Simulation summary

Compound; Symmetry; System; Theory; Result
CuFe2LiSe4; I-4; -; r²SCAN+rVV10; "density 4.80 g/cm3; E_hull (compound itself excluded from the hull) 14 meV/atom; atomization energy per atom 3.85 eV/atom"
KMn4AsSe3; Amm2; -; r²SCAN+rVV10; cell volume per atom 26.3 A^3/atom
CaMg5N4; P-3m1; -; DFT-HSE06; calculated E_g (direct) 2.97 eV
Mg3(BO3)I3; P21; -; DFT-PBE; cell volume per atom 29.6 A^3/atom
F2INaO2; Cmcm; -; DFT-PBE; magnetic moment 0.00 μB per atom
K2FeVO4; I-4; -; r²SCAN+U; cell volume per atom 15.7 A^3/atom
CaCu3O12Pt4; Im-3; transition: Curie; r²SCAN linear response; linear-response Curie–Weiss temperature Θ_CW -36 K
AcAs3Fe5; P21/m; -; DFT-r2SCAN; "highest magnetic moment on any atom 2.95 Bohr magnetons; saturation magnetic polarisation J_s 0.63 T; magnitude of the spin polarisation P at the Fermi energy 38 %; energy advantage of parallel spin alignment over the best alternative arrangement -4 meV per magnetic atom"
As2CuMn2Rb; P4/nmm; -; r²SCAN+rVV10; "highest magnetic moment on any atom 3.98 Bohr magnetons; saturation magnetic polarisation J_s 0.00 T; energy advantage of parallel spin alignment over the best alternative arrangement -380 meV per magnetic atom"
LaLiO4Ti; Ama2; -; DFT-r2SCAN; optical dielectric constant calculated with r2SCAN 3.92
RbTaSe3; Cmc21; -; HSEsol; cell volume per atom 28.5 A^3/atom
LuNNbS; P63mc; -; DFT-PBE; incompressibility 164 GPa
antifluorite sodium selenide; Fm-3m; -; G0W0 with the Bethe-Salpeter equation (from r²SCAN); "calculated optical bandgap at the G0W0/BSE level 3.89 eV; lowest direct exciton energy (G0W0+BSE) 3.89 eV; calculated exciton binding energy included in the optical gap 0.33 eV"
CILa; C2/m; -; r²SCAN+rVV10; cell volume per atom 28.4 A^3/atom
BiAlO3; R-3; -; r²SCAN+rVV10; enthalpy of formation -2.31 eV/atom
N5Nb3; Cmcm; compare: mixture; BEEF-vdW; "formation energy calculated with the BEEF-vdW functional -0.792 eV/atom; BEEF-vdW ensemble standard deviation of the formation energy 0.214 eV/atom; spread of ΔE = E − E(competing-phase mixture) 94 meV/atom; proportion of ensemble members predicting it to be more stable than the competing-phase mixture 25 %"
CsSnI3; Pnma; -; DFT-PBE; calculated band gap 2.08 eV
Lu2Ru3Zn; P63/mmc; -; DFT-r2SCAN; enthalpy of formation -0.38 eV/atom
Co4Fe5Ga; P63/mmc; -; DFT-r2SCAN; "density 8.05 g/cm3; E_hull (compound itself excluded from the hull) 156 meV/atom; atomization energy per atom 4.56 eV/atom; electronic DOS g(E_F) 0.45 per eV per atom"
Br2Cl4ReV; Cm; -; r²SCAN+U; "highest magnetic moment on any atom 1.95 Bohr magnetons; saturation magnetic polarisation J_s 0.21 T"
Sc6CoBi2; P-62m; -; DFT-PBEsol; cell volume per atom 21.9 A^3/atom
CaO7W2; P312; -; DFT-HSE06; "calculated E_g (direct) 6.17 eV; density 3.71 g/cm3; E_hull (compound itself excluded from the hull) 59 meV/atom"
lithium antimonate; R3c; -; DFT-r2SCAN; enthalpy of formation -1.83 eV/atom
CrO2Rb; R-3m; -; DFT-HSE06; "HSE06 band gap reduction on ferromagnetic spin alignment 0.50 eV; HSE06 energy gap of the FM spin configuration 3.71 eV"